Simulation summary

optB88-vdW//rev-vdW-DF2 run on atom of bromine bound to the aluminum-terminated (110) face of Al3Ta already covered with 8.6 carbon atoms per square nanometer, surface cell area 1.4 nm² (remark: the same calculation in rev-vdW-DF2 missed its lab check on clean surfaces; the surface itself rearranges; the layer rearranges into a lower form than its reference; the layer has a lower arrangement that the search missed; may include a further rebuilding of the surface) finished: chemisorption or physisorption energy (negative if bound) = -3.94 eV
RPBE on rescaled r2SCAN geometries run on cobalt disilicide [Fm-3m, cubic], unsupported Ø 1.94 nm nanowire with [110] axial orientation, made, wire stoichiometry Co30Si59, 89 atoms in the 1D unit cell, temperature 300 K, axial current flow (remark: not checked against measurements) finished: ballistic quantum conductance at ΔE_F = -0.2 eV = 26.6 G₀, ballistic quantum conductance at ΔE_F = -0.1 eV = 24.3 G₀, ballistic quantum conductance at ΔE_F = +0.1 eV = 23.4 G₀, ballistic quantum conductance at ΔE_F = +0.2 eV = 23.7 G₀
RPBE//rev-vdW-DF2 run on reaction Rh(Me-amd)(CO)2* → Rh(Me-amd)(CO)* + CO* on Rh(111) precovered with 10.2 Si per nm², 1.57 nm² cell, Me-amd: N,N'-dimethylacetamidinate (remark: the barrier may be too high, as the path starts above the reactants' lowest state; it binds differently on the clean surface) finished: ΔΔE_TS (covered − clean, each vs. gas phase) = -0.28 eV
r2SCAN run on hydrogen interstitial (H_i) in amorphous In-Y oxide with In:Y = 5:1, charge -1, hydroxyl O bonded to In at 2.14 and 2.28 Å and Y at 2.32 Å, next O at 2.67 Å from H (remark: a learned potential made the glass; this method's wavenumbers just missed their lab check) finished: ω(O-H), harmonic stretch = 3051 cm-1, r(O–H) = 0.994 Å, H Bader charge = 0.47 e